First-principles data

formula; space group; system; functional; remark; result
Ge(100)-(2×1):Br with one Br per dimer atom; -; "etch step (*Ge)2GeBr2 + H2O(g) → (*Ge)GeBr2(OH) + *GeH (H2O breaking the Ge-Ge back bond; once the site has reacted with 1 Br2), 1.28 nm² surface cell"; rev-vdW-DF2//r²SCAN+rVV10; "r2SCAN+rVV10 missed its lab check on barriers; a higher saddle may lie on the way; includes the strain of a crowded layer; one ligand starts as a bridge to another atom; other bonds change too; the saddle covers only a later part of the step"; "E(TS) − E(adsorbed reactants) 0.68 eV; ΔE‡ measured from the separated reactants 0.40 eV; overall barrier height (largest energy of any state relative to any preceding state) 0.68 eV"
the reaction SiH2Cl2* → SiH2Cl* + Cl* on Si-terminated tetragonal WSi2(112) precovered with 6.4 Br per nm²; -; 1.24 nm² cell; optB88-vdW//rev-vdW-DF2; "the same calculation in rev-vdW-DF2 missed its lab check on clean surfaces' barriers; the surface itself rearranges; the layer rearranges into a higher form than its reference, and a lower one may exist; the layer has a lower arrangement that the search missed"; reverse barrier height, Eb,rev, from products at infinite separation on the surface 2.04 eV
interstitial hydrogen in amorphous indium tin oxide (In:Sn = 1:1); -; site mean, EF set to the CBM, μ = ½E(H2); DD-PBE0; "a learned potential made the glass; not checked against measurements"; "E_form, charge state +1 -1.00 eV; ΔEf for q = -1, considering only hydridic H for q = -1 1.41 eV"
HBr-adsorbed GaN(10-10) (surface density 9.1 HBr nm⁻², no preadsorbed species); -; 0.99 nm² surface cell; r²SCAN+rVV10; a rebuilt layer, which a real surface needn't reach; broken backbonds per supercell 5
LaAlO3 with an amorphous structure; -; one H2 molecule, lowest-energy solute site in one amorphous cell, centred 2.34 Å from the nearest atom of the solute-free host, minimum solute–host separation r(H–O) = 2.10 Å; PBE0-D3(BJ) on r²SCAN+rVV10 geometries; "not checked against measurements; a learned potential made the glass"; insertion energy (from the gas phase, negative when bound) -0.04 eV
the reaction Al(CH3CH(CH2)CH3)Cl* → AlCl* + CH3CH(CH2)CH3* on Al/Ru-terminated RuAl(110); -; -; harmonic transition-state theory on rev-vdW-DF2; this method missed its lab check on barriers; "base-10 logarithm of the forward reaction rate constant in s⁻¹ at 200 °C 9.6; base-10 logarithm of the forward reaction rate constant in s⁻¹ at 300 °C 10.1; base-10 logarithm of the forward reaction rate constant in s⁻¹ at 400 °C 10.4; log₁₀(k_−1/s⁻¹), reverse step, per site with θ = 1 for each reacting adsorbate, T = 300 °C 8.5"
V_N near the HfO2/GaN(0001) interface; -; 1.5 Å inside GaN from its Ga-polar (0001) interface with HfO2 (interface 1), bonded to 4 Ga; DFT-HSE06; "one site in one model; the defect moves or rebonds away from this site; this method missed its lab check"; isotropic part of the 69Ga hyperfine tensor at the atom with the largest spin, charge state +2 1662.9 MHz
the aqueous cleavage of the Si-N bond of Si(OH)3-NHSiH3 (a cluster model of silicon nitride) by HF2⁻; -; 2 further explicit waters, etchant at 1 mol/L, associative path; ωB97M-V/C-PCM//B3LYP-D4; this method missed its lab check; "Gibbs energy change ΔG for forming the prereaction complex from the separated reactants at 25 °C 2.8 kJ mol⁻¹; Gibbs free energy change at 25 °C from the separated reactants to transition state 1 (Si-F bond-forming step) 41.4 kJ mol⁻¹; free-energy difference at 25 °C (first intermediate, an adduct, minus separated reactants) 19.8 kJ mol⁻¹; TS2 free energy vs. free reactants (2 H transfers, 25 °C) 59.7 kJ mol⁻¹; Gibbs free energy of the second intermediate (adduct) relative to the separated reactants at 25 °C 9.8 kJ mol⁻¹; free energy at 25 °C of the third activated complex (cleavage of the Si-N bond) with the separated reactants taken as zero 8.6 kJ mol⁻¹"
O interstitial defect in amorphous In2O3; -; site where the 0 charge state forms a peroxide anion, one O coordinated to three In at 2.17, 2.46 and 2.46 Å, the other to two In at 2.12 and 2.22 Å; DFT-r2SCAN; "a learned potential made the glass; not checked against measurements, and a related check on crystals missed; a single hole may be bound too weakly; one site in one model; may include the glass's own relaxation"; "(2−/−) CTL below the CBM 0.67 eV; (2−/−) CTL above the VBM 0.41 eV"
centrosymmetric orthorhombic (Pbcn) HfO2 with Al dopants on 9.38% and P dopants on 9.38% of the metal sites; -; cell and ions relaxed to zero stress, single Hf26Al3P3O64 SQS cell; HSE06 on r²SCAN+rVV10 geometries; not checked against measurements; energy relative to the m-phase 124.4 meV per formula unit
Al3Nb(101) surface; I4/mmm, No. 139; Strukturbericht D0_22, 17.5 Å slab, 1×1 in-plane cell, relaxed, cleavage plane in a 0.87 Å interlayer gap, outermost layer Al on both faces, at one face, Al at 0.75 Å below the outermost atom; DFT-r2SCAN; r2SCAN probably overstates the clean faces' magnetism; "outward relaxation relative to the bulk-terminated position 0.00 Å; lateral atomic relaxation from the bulk-truncated position 0.10 Å; partial charge from Bader analysis 0.12 e; nearest-neighbor Al-Al distance 2.667 Å"
h-BN-like bulk Al0.75Sc0.25N (layers kept flat) with 8.33% cation-site Si and 8.33% anion-site C substitution; -; cell and ions relaxed to zero stress, single Al32Sc12Si4C4N44 SQS cell; DFT-r2SCAN; not checked against measurements; relative energy (wurtzite phase = 0) 177.8 meV per formula unit
isolated In adatom on Au(111) at an A step (square microfacet); -; -; transition-state theory on r²SCAN+rVV10; "this method missed its lab check on barriers; the prefactor is assumed, and may be tenfold off"; "rate constant k(25 °C) per path for descent of the step by the exchange mechanism 2e+10 s⁻¹; rate constant k(100 °C) per path for descent of the step by the exchange mechanism 4.3e+10 s⁻¹"
monoclinic HfO2; P21/c; Nb on Hf's site next to Zr on Hf's site, charge -1, spin 1, about C1 symmetry, nucleus: Hf with 7 O at 2.04 to 2.26 Å, 3.41 Å from the atom with the most spin; r²SCAN on HSE06 geometries; "hardly checked against measurements for such a metal; the isotropic part lacks core polarization"; "isotropic hyperfine coupling constant of ¹⁷⁷Hf 5.14 MHz; ¹⁷⁷Hf anisotropic hyperfine parameter b (A∥ = a + 2b) -0.11 MHz"
4H-SiC (11-20), clean; -; "Cl atom (bonded to Hf; Cl-Hf 2.32 Å) of intact adsorbed HfCl4, θ = 0.93 nm⁻²"; r²SCAN ΔSCF on r²SCAN+rVV10 geometries; not checked against measurements; "Cl 2p3/2 XPS chemical shift referenced to the Cl atom bonded to Hf in the free HfCl4 molecule -1.35 eV; Cl 2p3/2 CLS in the initial-state approximation, relative to Cl bonded to Hf in isolated HfCl4 molecules 0.25 eV; screening contribution to the Cl 2p3/2 binding energy shift with respect to Cl bound to Hf in gaseous HfCl4 -1.60 eV"
Ni at the Σ3 (112)[1-10] symmetric tilt grain boundary in fcc Rh; -; one solute atom per 0.71 nm²; DFT-r2SCAN; this method missed its lab check; E_seg at the most favorable segregation site, relative to a substitutional site in bulk Rh (negative if bound) -0.13 eV
initially clean ZrN(100) after adsorption of 1.2 Cl atoms per nm²; -; reaction HCl(g) → Cl(surface) + 1/2 H2(g), 0.84 nm² surface cell; r²SCAN+rVV10; not checked against measurements; mean ΔE_rxn from zero up to this coverage -2.58 eV
rutile-phase SnO2(110), clean; -; band of the Mo-O stretch of O bonded to Mo (one mode per cell) at the reacting site after the step MoO2Cl2 → MoO2Cl* + Cl*, cell area 1.3 nm²; DFT-PBEsol; the product may have lower forms; average length of the stretching bonds 1.670 Å
reaction Ru(tmm)(CO)3(g) + 26/9 O3(g) → Ru(s) + 4 CO2(g) + 3 CO(g) + 7/3 H2(g) + 2/3 H2O(g); -; tmm: trimethylenemethane; r²SCAN+rVV10//rev-vdW-DF2; this method missed its lab check, putting depositions too far uphill; "electronic energy change of the reaction, ΔE -19.77 eV; Gibbs reaction energy at 200 °C, all gases at 1 bar each -24.10 eV; Gibbs reaction energy at 300 °C, all gases at 1 bar each -24.91 eV; Gibbs reaction energy at 400 °C, all gases at 1 bar each -25.71 eV"
amorphous In-Ga-Zn oxide (In:Ga:Zn = 5:1:6); -; "O atom (bonded to 2 In and 2 Zn; 3.04 Å from the defect) at an O vacancy (charge 0; the missing O was bonded to 3 In; nearest metals In at 1.5 Å, In at 2.2 Å, In at 2.6 Å, In at 3.5 Å and Zn at 3.5 Å)"; LAK on r²SCAN geometries; "such values missed their lab check; a learned potential made the glass; includes a lasting rearrangement of the glass; the sign means little, as η is near 1"; ¹⁷O C_Q 2.35 MHz
Sc substituting for Zn at the 180° domain wall on (21-30) in wurtzite ZnO; -; IDB* model, kink interval 2½ cells, step mechanism: kink motion, charge: +1, wall area per defect: 89 Å²; PBEsol on r²SCAN+rVV10 geometries; not checked against measurements; energy barrier for moving the defect-free domain wall over the same wall area 0.482 eV
water-phase oxidation of Ge-H in the germanium model cluster GeH2(GeH3)-H by H2O2 with HF; -; 1 mol dm⁻³ preassociated etchant, 3 further water molecules treated explicitly, oxidation in one elementary step; PBE0-D3(BJ)/SMD//B3LYP-D4; "this method missed its lab check; B3LYP-D4 and ωB97M-V disagree, so the saddle may be misplaced; ωB97M-V's barriers for Ge and SiGe are far above those from measured etch rates"; "maximum Gibbs energy rise from the reactants or any minimum to a later transition state at 25 °C 120.0 kJ mol⁻¹; per-bond log10 TST rate (rate in s⁻¹) for 1 M preassociated etchant at T = 25 °C -8.2"
decomposition of Rh(C2H4)2* to Rh(C2H4)* + C2H4* on AlCl-covered Al/Rh-terminated RhAl(110) at 5.9 AlCl/nm²; -; surface cell area 1.01 nm²; optB88-vdW//rev-vdW-DF2; "the same calculation in rev-vdW-DF2 missed its lab check on clean surfaces' barriers; the barrier may be too high, as the path starts above the reactants' lowest state; the layer rearranges into a higher form than its reference, and a lower one may exist; the barrier may be too low, as DFT didn't follow the whole path"; "Ea from the adsorbed reactant 2.62 eV; transition-state destabilisation relative to the clean surface, both energies referenced to the gas (positive = less stable) 1.13 eV"
non-crystalline SiCN hydrogenated to 21 at.% H (cell formula Si46N32C26H28); -; one CH4 molecule, at one cell's bottleneck, in a ring of 10 Si, 6 C and 4 N atoms, centred 1.82 Å from the nearest atom of the undisturbed glass, closest contact H to H 1.73 Å; r²SCAN on r²SCAN+rVV10 geometries; "not checked against measurements; the glass is a bond-switching model; for the intact gas, which may also react with the glass; counted from a lower form of the glass"; ETS − E_min for diffusion (TS: highest point of the easiest path through the glass, min: lowest-energy site) 1.30 eV
interstitial hydrogen impurity just beneath the (111) face of molybdenum; -; 1.9 H/nm², most stable site at depth ≤ 2.15 Å; r²SCAN+rVV10 on rescaled rev-vdW-DF2 geometries; the same calculation in rev-vdW-DF2 missed its lab check on pure metals; "hydrogen absorption energy E_abs referenced to gas-phase 1/2 H2 (negative values are exothermic) 0.45 eV; energy relative to adsorbed H 1.15 eV"
Si; -; complex formed by a substitutional S impurity and a substitutional Bi impurity, most stable geometry for each charge state; DFT-HSE06; a charge isn't stable at this strain; strain-induced change in formation energy of the defect in charge state 0, most favourable orientation, (001) biaxial strain of +2% -285 meV
fluorinated bixbyite Y2O3(111) (3.1 bridging F/nm²) after adsorption of 3.1 HF/nm²; -; reaction HF(g) → HF(surface, split or whole), 1.94 nm² surface cell; RPBE//r²SCAN+rVV10; "not checked against measurements; a rebuilt layer, which a real surface needn't reach"; "mean ΔE_rxn from zero up to this coverage -1.64 eV; mean reaction energy between 2.1 nm⁻² and this coverage -1.63 eV"
Ga segregant at the Ti-terminated Cu(111)/TiN(111) coincidence interface; -; A = 0.66 nm² per solute, coincidence lattice of 4:3 surface meshes, azimuthal rotation 30°, TiN strained by -2.4% and -2.4%; DFT-r2SCAN; "this method missed its lab check; an idealized interface, with no sites tried inside the TiN; the conductor would break within itself first"; "Rice-Wang ΔW_sep per solute, solute retained on the cleaved Cu surface (< 0 embrittling) -0.17 eV; work of separation with solute minus that without, per area (solute on the Cu side of the fracture) -0.04 J/m2"
amorphous In-Ga-Zn oxide (In:Ga:Zn = 1:4:1); -; "Zn atom (bonded to 5 O; 3.92 Å from the defect) at an O vacancy holding one H (charge -1; as H on metal; the missing O was bonded to 1 In, 2 Ga and 1 Zn; nearest metals Ga at 1.7 Å, Zn at 2.1 Å, In at 2.3 Å, Ga at 2.6 Å and Ga at 3.4 Å)"; HSE06 on r²SCAN geometries; "such values missed their lab check; a learned potential made the glass; metals trap two of the electrons, and in HSE06 such forms are almost never as stable as charge +1; includes a lasting rearrangement of the glass"; C_Q (e²qQ/h) of ⁶⁷Zn 22.2 MHz
a shorted capacitor of polar (Pca21) Hf0.5Zr0.5O2 (001) between O-ended IrO2(100) electrodes; -; 8 cation planes thick, ordered alloy, rutile IrO2 strained to fit the film, abrupt single-domain model, polarization counted from cubic fluorite, with 1/2 N added for each outermost cation at its top interface, polarized away from the top interface; PBEsol on r²SCAN+rVV10 geometries; "not checked against measurements; an electrode reconstructed; the reference film became distorted at an interface"; top-interface CBO shift from the stoichiometric-interface value -0.57 eV
initially clean InP(110) after adsorption of 8.2 O atoms per nm²; -; reaction 1/2 O2(g) → O(surface), 1.47 nm² surface cell; HSE06//r²SCAN+rVV10; "r2SCAN+rVV10 missed its lab check on metals; a rebuilt layer, which a real surface needn't reach"; "mean ΔE_rxn from zero up to this coverage -2.95 eV; mean reaction energy between 4.1 nm⁻² and this coverage -3.00 eV"
α-cristobalite SiO2(101) at a hydroxyl coverage of 4.9 nm⁻² (one OH per silanol Si); -; "reaction O-SiMe2Cl* + NH3 → O-SiMe2(NH2)* + HCl (co-reactant's ligand exchange; following O-H* + SiMe2Cl2 → O-SiMe2Cl* + HCl; the grafted Si is bonded to one O of the surface), 1.63 nm² supercell"; transition-state theory on HSE06-D3(BJ)//r²SCAN+rVV10 with a CCSD(T) cluster correction; "r2SCAN+rVV10 missed its lab check on barriers; a higher saddle may lie on the way; the products lie above the transition state"; "log10 of the barrier-crossing rate in s⁻¹ per vacant site from the gas phase at 100 °C and 1 Torr -3.4; log10 of the barrier-crossing rate in s⁻¹ per vacant site from the gas phase at 200 °C and 1 Torr -2.5; log10 of the barrier-crossing rate in s⁻¹ per vacant site from the gas phase at 300 °C and 1 Torr -1.9; log10 of the barrier-crossing rate in s⁻¹ per vacant site from the gas phase at 400 °C and 1 Torr -1.4; log10 of the rate constant (s⁻¹) for reaction from the adsorbed state at 100 °C -1.0; log10 of the rate constant (s⁻¹) for reaction from the adsorbed state at 200 °C 1.6"